polar orthorhombic (Pca21) ZrO2 with Sc on 6.25% of the cation sites and compensating vacancies on 1.56% of the O sites (clamped to the polar phase's (001) plane at -1% biaxial strain, in its own lowest orientation, one quasi-random Zr30Sc2O63 cell) was studied in r²SCAN (remark: not checked against measurements), where its calculated band gap (counting any defect levels) equals 3.86 eV.

the second transition state in the aqueous cleavage of the Si-N bond of Si(NHSiH3)(NH2)2-NHSiH3 (a cluster model of silicon nitride) by HF2⁻ (3 further explicit waters, etchant at 1 mol/L, associative path; at this point: 2 H transfers) was studied in ωB97M-V/SMD//B3LYP-D4, where its Si-N Wiberg bond order (bond to the leaving group) equals 0.54, its intrinsic atomic orbital charge on the central Si equals 1.76 e and its intrinsic atomic orbital charge on the leaving N equals -1.00 e.

polar orthorhombic (Pca21) ZrO2 with Bi on 12.5% of the cation sites and compensating vacancies on 3.12% of the O sites (stress-free, one quasi-random Zr28Bi4O62 cell) was studied in LDA (remark: not checked against measurements), where its lattice constant a equals 5.281 Å, its lattice constant b equals 5.067 Å and its lattice constant c equals 5.085 Å.

polar orthorhombic (Pca21) Hf0.5Zr0.5O2 with Gd on 12.5% of the cation sites and Ta on 12.5% of the cation sites (stress-free, one quasi-random Hf12Zr12Gd4Ta4O64 cell) was studied in r²SCAN (remark: not checked against measurements), where its Hill bulk modulus equals 184 GPa and its Hill shear modulus equals 99 GPa.

An In atom (bonded to 5 O; 3.20 Å from the defect) at an O vacancy holding two H (charge +2; as one H on metal and a hydroxyl; the missing O was bonded to 3 In and 1 Ga; nearest metals Ga at 1.7 Å, In at 2.3 Å, In at 2.6 Å, In at 2.9 Å and In at 3.3 Å) in amorphous mixed oxide of indium, gallium and zinc in the atomic proportions 3:1:1 was studied in HSE06 on r2SCAN geometries (remark: such values missed their lab check, which had only other elements; a learned potential made the glass), where its quadrupole coupling C_Q of ¹¹⁵In equals 253 MHz.

The Al interstitial (Al(i)) in GaP was studied in r2SCAN with HSE06 band edges (remark: a lower state may be missing; the guest may have taken a host atom's site; an unsure finite-size correction), where its transition level above valence band (+3/+1) equals 0.57 eV and its transition level below conduction band (+3/+1) equals 1.69 eV.

Within HSE06, Lu-doped wurtzite AlN with Lu on 25% of cation sites (stress-free, one quasi-random Al36Lu12N48 cell) is found to have a static permittivity perpendicular to c (at fixed strain) of 8.90 and a static permittivity along c (at fixed strain) of 11.51.

Within r2SCAN+rVV10, atomic F adsorbed on fluorinated β-Ga2O3(010), with 2.9 terminal F and 8.7 bridging F per nm² (coverage 0.73 per nm²) (remark: the surface is metastable, as it has a lower form; a bond of the surface opens) is found to have a shortest bond from adsorbate F to surface Ga of 1.91 Å.

The O atom (of those within 4 Å) whose 1s level changes most at an O vacancy (charge +2) in amorphous In2O3 was studied in r2SCAN with a full core hole (remark: such values missed their lab check; a learned potential made the glass; some sites aren't minima in HSE06; some sites include a lasting rearrangement of the glass), where its onset of the O K-edge absorption (where the cross-section reaches 0.25 Mb, with 1 eV broadening, calibrated to ZnO's measured peak, mean over 16 sites) equals 531.22 eV, its onset of the O K-edge absorption (where the cross-section reaches 0.25 Mb, with 1 eV broadening, calibrated to ZnO's measured peak, lowest of 16 sites) equals 530.61 eV, its onset of the O K-edge absorption (where the cross-section reaches 0.25 Mb, with 1 eV broadening, calibrated to ZnO's measured peak, highest of 16 sites) equals 532.05 eV, its scatter (1σ) of the onset of the O K-edge absorption (over 16 sites) equals 0.37 eV, its onset of the O K-edge absorption (where the cross-section reaches 0.25 Mb, with 1 eV broadening, calibrated to ZnO's measured peak, mean over the 9 sites where it's bonded to 3 In) equals 531.08 eV and its onset of the O K-edge absorption (where the cross-section reaches 0.25 Mb, with 1 eV broadening, calibrated to ZnO's measured peak, mean over the 7 sites where it's bonded to 4 In) equals 531.41 eV.

Within CCSD(T)//ωB97X-D3(BJ), the gas-phase electron-impact dissociative ionization SrF + e⁻ → Sr⁺ + F + 2e⁻ (remark: not checked against measurements) is found to have a thermochemical threshold energy at 0 K of 11.13 eV.

rutile TiO2 with 1 Ti replaced by Zr in a supercell of 8 formula units ((001) film at 0% biaxial strain, space group C2/m, the ideal rutile cell's axes a ≤ b, single domain at 0 K and fixed strain) was studied in LDA (remark: the same calculation in r2SCAN+rVV10 missed its lab check; undoped rutile TiO2 comes out much too soft), where its mean static permittivity equals 176, its static permittivity normal to the film equals 221, its static permittivity along a equals 154, its static permittivity along b equals 154 and its static permittivity along c equals 221.

Within RPBE, Mg substituting for Ru at the Σ5 (310)[001] symmetric tilt grain boundary in CsCl-type RuAl (1.18 solute atoms per nm²) (remark: not checked against measurements) is found to have a segregation energy from the same sort of site in bulk RuAl (negative if bound) (most stable site) of -1.07 eV.

An F atom (bonded to S; one of 4 alike) of intact adsorbed SF4 on adsorbate-free Si(100) with buckled Si-Si dimers in a p(2×2) arrangement (coverage 0.85 per nm²) was studied in HSE06 ΔSCF on r2SCAN+rVV10 geometries (remark: not checked against measurements; at best metastable, as a reacted form is lower), where its core-level F 1s binding-energy shift (relative to F bonded to S in gaseous SF4, 1.66 Å from its heavy neighbour) equals -3.14 eV.

Within HSE06 on r2SCAN geometries, an O atom (bonded to 1 Ga and 2 Zn; 2.81 Å from the defect) at an O vacancy holding one H (charge +1; as H on metal; the missing O was bonded to 2 Ga and 1 Zn; nearest metals Ga at 1.9 Å, Zn at 2.7 Å, Ga at 3.1 Å, Zn at 3.2 Å and Ga at 3.3 Å) in reduced-density amorphous InGaZnO4 (ρ = 5.24 g cm⁻³) (remark: such values missed their lab check; a learned potential made the glass) is found to have a quadrupole coupling C_Q of ¹⁷O of 5.13 MHz.

A C atom (bonded to 3 H and C; one of 8 alike) of gaseous tetraisopropoxozirconium (Zr(OiPr)4) (isolated molecule) was studied in RPBE ΔSCF on r2SCAN+rVV10 geometries (remark: its lab check passed, but lacked some of these elements), where its core-level C 1s binding energy (from the vacuum level, calibrated to one measured line) equals 290.11 eV and its core-level C 1s binding-energy shift (relative to C bonded to 4 H in gaseous CH4) equals -0.73 eV.

One Ar atom in normal-density amorphous SiO2 generated by bond switching (at one cell's lowest site, centred 3.25 Å from the nearest atom of the undisturbed glass, closest contact Ar to O 3.27 Å) was studied in PBE0-D3(BJ) on r2SCAN+rVV10 geometries (remark: not checked against measurements; the glass is a bond-switching model), where its solution energy (from the free gas, negative if bound) equals -0.25 eV.